DFT results

| formula | method | remark | stable defect charge q (EF = midgap) [e] |
|---|---|---|---|
| Ge on Sn's site in free-standing monolayer 1T-SnSe2 | rev-vdW-DF2 | a further charge may be stable | 0.00 |